Within r2SCAN, FeMn₄GeB₂ [I4/mcm] is found to have a bulk modulus K of 154 GPa. layered LiCoO2 [R-3m] was studied in DD-r²SCANH, where its calculated energy gap equals 4.42 eV. Ac₉BaGe₂S₈ [P4/nmm] was studied in r2SCAN, where its calculated energy gap equals 0.00 eV. Mg₂SbCl [I-42d] was studied in HSE06, where its calculated min. direct gap equals 1.89 eV and its calculated band gap with SOC equals 1.56 eV. A (111)-oriented surface of ZnCuLiTe₂ [Cm] was studied in r2SCAN (remark: may be polar), where its surface energy per unit area equals 0.23 J/m2. Within PBEsol against the same mixture relaxed again, ScTlO₃ [Ibca] (compare: mixture) is found to have a PBEsol decomposition energy ΔE_decomp (compound minus competing-phase mixture) of 66 meV atom⁻¹. Within r2SCAN, Mo₂WBC [Cmcm] (NM calculation) is found to have a formation enthalpy of -0.24 eV atom⁻¹. Sn₃Zr₄ZnTe₄ [P-42m] was studied in r2SCAN, where its formation enthalpy equals -0.76 eV atom⁻¹. Within r2SCAN, IrBi₆O₁₂ [R-3] is found to have a bulk modulus K of 76 GPa. Within r²SCAN+U, triclinic FeVO4 [P-1] is found to have a ΔV/V_0 on Li insertion of -0.3 %, an average Li insertion potential vs. Li metal of 2.86 V, an energy above competing phases after full Li insertion of 25 meV atom⁻¹, an inserted Li per f.u. of 0.33 and an average binding energy E_b of Li inserted into the lattice voids of 2.86 eV. VTi₄Th₂Sr₂RbO₁₆ [P2₁/c] was studied in HSE06, where its calculated min. direct gap equals 1.59 eV. Within HSE06, BeNaN [P4/nmm] is found to have a calculated energy gap of 3.02 eV. Within r²SCAN+rVV10, OsSiS [Pmn2₁] (elements: metals) is found to have a minimum site-exchange energy of two unlike atoms of 4.60 eV. Within r²SCAN+rVV10, Cd₂HgTeSe₂ [Cc] is found to have a theoretical density of 6.46 g/cm3, a signed distance to the hull of all other phases (positive above) of 34 meV atom⁻¹ and a cohesive energy of 2.39 eV atom⁻¹. Within r²SCAN+rVV10, N₂S₄O₂ [P-1] is found to have a calculated energy gap of 2.10 eV. ZrYGe₂ [Pbcm] was studied in r²SCAN+rVV10, where its bulk modulus K equals 106 GPa. Al₂Ni₇O₁₀ [Pmma] was studied in r²SCAN+U, where its atomic volume equals 9.2 Å³/atom. Sn₄InSb [R-3m] was studied in r2SCAN, where its formation enthalpy equals 0.02 eV atom⁻¹. Within r2SCAN, a (21-31)-oriented surface of Zn₃CuMg₂ [R-3m] is found to have an E_vac − E_F of 3.91 eV. Within r2SCAN, Ga₁₆Co₇Sc [C2/m] is found to have a magnetic moment of 0.15 μ_B/atom. Within r2SCAN, Ga₂Rh₃Li [P-3m1] is found to have a magnetic moment of 0.00 μ_B/atom. Sr₆Ti₅O₁₈ [P2₁/c] was studied in r²SCAN+U, where its calculated min. direct gap equals 1.77 eV. Pb5Sn5Se9S [Cm] was studied in vdW-DF3-opt2, where its interlayer sliding barrier equals 2.01 meV/Å². Within r2SCAN, VAl₃O₆ [R-3] (remark: the magnetic order is undecided) is found to have a maximum local magnetic moment of 1.45 Bohr magnetons and a net magnetization of 0.00 T.